First-principles data

| crystal | space group | case | theory | remark | result |
|---|---|---|---|---|---|
| α-cristobalite SiO2(101) slab with 4.9 single Si–OH groups per square nanometer of surface | - | reaction O-Zr(NEtMe)3* + N2H4 → O-Zr(NEtMe)2(NHNH2)* + HNEtMe (co-reactant's ligand exchange; following O-H* + Zr(NEtMe)4 → O-Zr(NEtMe)3* + HNEtMe; the grafted Zr is bonded to one O and one OH of the surface), 1.63 nm² cell | r2SCAN+rVV10 | not checked against measurements | energy of adsorption of the unreacted species (exothermic taken as negative) -0.94 eV; reaction energy from separated reactants to separated products at the most favorable site found -0.33 eV |
| germanium vacancy (V_Ge) near the interface of SiO2 with (110)-oriented Si0.75Ge0.25 biaxially strained to match silicon | - | 6.8 Å into the Si0.75Ge0.25 from interface 1, at a site bonded to 1 Ge + 3 Si | hybrid DFT (HSE06) | one site in one model; a nearby site is lower; a lower state of another sort isn't counted; this method missed its lab check | -1/-2 CTL referenced to the VBM of amorphous SiO2 4.35 eV; E_CBM(a-SiO2) − ε(-1/-2) 3.12 eV |
| amorphous gallium-zinc oxide (5:1 Ga:Zn) | - | O atom (bonded to 2 Ga and 1 Zn; 3.93 Å from the defect) at an O vacancy (charge 0; the missing O was bonded to 3 Ga; nearest metals Ga at 1.6 Å, Ga at 1.6 Å, Ga at 2.9 Å, Zn at 3.7 Å and Ga at 3.7 Å) | HSE06 on r2SCAN geometries | such values missed their lab check; a learned potential made the glass | ¹⁷O QCC (C_Q) 5.72 MHz |
| amorphous indium-zinc oxide (2:1 In:Zn) | - | Zn atom (bonded to 4 O; 2.47 Å from the defect) (the higher in coupling of 2 such) at interstitial H (charge -1; as a hydroxyl; nearest metals Zn at 2.4 Å, Zn at 2.5 Å, Zn at 2.5 Å, Zn at 2.6 Å and In at 3.0 Å) | LAK on r2SCAN geometries | such values missed their lab check; a learned potential made the glass; it may ionize in a larger cell; metals trap two of the electrons, and in HSE06 such forms are almost never as stable as charge +1 | C_Q(⁶⁷Zn) 15.4 MHz |
| polar orthorhombic ZrO2 (S.G. 29, Pca21), 3.12% O site vacancies, uncompensated | - | clamped to the polar phase's (001) plane at 0% biaxial strain, in its own lowest orientation, Zr32O62 cell | HSE06 on r2SCAN+rVV10 geometries | not checked against measurements | energy of the highest filled state with respect to the polar Pca2_1 film's, with the anions as the alignment reference 0.00 eV; ΔE_CBM vs polar Pca21 film (anion alignment) 0.00 eV |
| InGaZnO4:La (R3m, 11.1% substitution on the Ga site, [La] = 1.4×10²¹ cm⁻³) | - | crystal with Ga and Zn in separate layers, periodic array of neutral dopants, at the undoped r2SCAN lattice, no spin-orbit coupling | DFT (r2SCAN) | not checked against measurements | conduction band velocity renormalization v/v_undoped at the nominal Fermi level for one electron per dopant (corrected for Brillouin-zone folding) 0.99; unfolded conduction band (CB) weight at the Fermi level for an electron density equal to the dopant density 90 %; La character of the conduction band at the Fermi level corresponding to one electron per dopant 1.7 %; projected weight of the undoped conduction band on the atom to be replaced, at the level one electron per dopant would reach 1.8 % |
| CH2CHCHCHCHCH ring adsorbed on Ir(100) | - | - | r2SCAN+rVV10//rev-vdW-DF2 | the same calculation in rev-vdW-DF2 missed its lab check | formation energy with CH4(g) and H2(g) as reference states 3.70 eV |
| amorphous InGaZnO4 surface model (OH coverage = 6.9 nm⁻²) | - | band of the bend of OH bonded to Ga and In (the 4th highest in wavenumber of 4 such; 2 modes per cell) at the reacting site after the step O-H* + WF6 → O-WF5* + HF, 1.2 nm² cell | r2SCAN+rVV10 | such values missed their lab check in r2SCAN+rVV10; one small patch, and a learned potential made the glass; the product may have lower forms | lowest harmonic normal-mode frequency within the band 483 cm⁻¹; harmonic wavenumber of the highest mode in the band 491 cm⁻¹ |
| aqueous equilibrium [Zn(H2PO4)2(H2O)3] + H2PO4⁻ ⇌ [Zn(H2PO4)3(H2O)3]⁻ | - | ligand, in any protonation state: phosphate | PBE0-D3(BJ)/SMD//B3LYP-D4 with 12 explicit outer waters | the same calculation in ωB97M-V/SMD missed its lab check; the method's mean absolute error on like measurements is 3.3 log units | log10 of the complex formation constant at 25 °C -2.5 |
| fourth transition state in the aqueous cleavage of the Ge-N bond of GeF3-NH2 (a cluster model of the oxidised surface of a nitride of Ge) by water | - | 3 further explicit waters, in pure water, associative path; at this point: Ge-O forms | ωB97M-V/SMD//B3LYP-D4 | - | Ge–N(leaving group) Wiberg bond index 0.52; IAO-derived charge of the germanium center 1.86 e; charge of the departing N atom in the intrinsic atomic orbital basis -0.75 e; forming-bond Ge–O Wiberg index 0.05 |
| TiC | Fm-3m | S migration by the interstitial mechanism, at rest S takes a site of C and pushes that atom out, under 1 bar each of H2S and H2, as if the solution stayed dilute and no compound formed | r2SCAN + harmonic transition-state theory | not checked against measurements; the lowest interstitial has a host atom off its site, which may take a high barrier to reach; in the undisturbed crystal it would dissolve less, bind to vacancies much more strongly and perhaps move faster; a lower path may have been missed; reaching this path from the most stable site may cost more | log₁₀ of the permeability Φ (atoms m⁻¹ s⁻¹) at 100 °C -100.2; log₁₀ of the permeability Φ (atoms m⁻¹ s⁻¹) at 400 °C -46.7; log₁₀ of the permeability Φ (atoms m⁻¹ s⁻¹) at 800 °C -21.8 |
| reaction Ti(N(CH3)2)2Cl2* + H* → Ti(N(CH3)2)Cl2* + HN(CH3)2* on Al-terminated γ-TiAl(110) precovered with 6.6 H per nm² | - | 1.37 nm² cell | harmonic transition-state theory on rev-vdW-DF2 | this method missed its lab check on clean surfaces' barriers; the layer rearranges into a lower form than its reference; the layer has a lower arrangement that the search missed; the barrier may be too low, as DFT didn't follow the whole path; DFT didn't follow the whole path; may be too fast, as any rise to the separated fragments isn't counted | log10 k_fwd (s⁻¹ per site, unit coverages) at 200 °C -6.1; log10 k_fwd (s⁻¹ per site, unit coverages) at 300 °C -2.7; log10 k_fwd (s⁻¹ per site, unit coverages) at 400 °C -0.2 |
| Al3Ni | No. 62 | V_{Ni}–C_{i} pair | r2SCAN + defect scattering theory | not checked against measurements; a host atom left its site as it relaxed; another form has nearly the same energy | direction-averaged residual resistivity per atomic percent in the dilute limit 47.5 μΩ cm per at.%; specific residual resistivity along the a axis (dilute limit) 56.4 μΩ cm per at.%; dρ_0,b/dc (c → 0) 34.9 μΩ cm per at.%; residual resistivity increase per at.% of defects along [001], dilute limit 51.0 μΩ cm per at.% |
| zircon-type ZrSiO4 | - | F_{O}, charge 0, spin 1/2, about Cs symmetry, nucleus: Zr with 7 O at 2.12 to 2.34 Å, with the most spin | r2SCAN on HSE06 geometries | not checked against measurements; this charge is never the stable one | ⁹¹Zr quadrupole coupling constant CQ 14.7 MHz |
| hydroxylated monoclinic HfO2(-111) surface (2.3 terminal OH/nm², 2.3 bridging OH/nm²) | - | Cl atom (in Cl4Ta; bonded to Ta, and to Hf of the surface; Cl-Ta 2.49 Å, Cl-surface Hf 2.59 Å) of the adsorbed product of the step O-H* + TaCl5 → O-TaCl4* + HCl, coverage 0.76 per nm² | r2SCAN ΔSCF on r2SCAN+rVV10 geometries | not checked against measurements; the product may have lower forms | Cl 2p3/2 core-level shift vs. the mean of the 5 Cl atoms bonded to Ta in gas-phase TaCl5 -1.86 eV; initial-state contribution to the Cl 2p3/2 core-level shift relative to Cl bonded to Ta in gaseous TaCl5, a mean over 5 such atoms -0.84 eV; ΔBE_final(Cl 2p3/2) vs. Cl bonded to Ta in gas-phase TaCl5, averaged over 5 atoms of this kind -1.02 eV |
| Ruddlesden-Popper phase Sr4Ti3O10 with 1 La-for-Sr and 1 Sc-for-Ti substitutions per 2 formula units | - | lowest arrangement found, stress-free, space group P1, the ideal Ruddlesden-Popper cell's axes a ≤ b | PBEsol on r2SCAN+rVV10 geometries | not checked against measurements; the Ruddlesden-Popper cell can't hold tilts that may lower it | ⟨Z*aa⟩ of O -2.96 e; mean O BEC along b -3.01 e; mean Born effective charge Z*cc of O -2.83 e |